DFT results

LiAgRuH₆ (space group P-6m2) by WC -> density of states within about 0.2 eV of the Fermi level 0.310 states/eV per atom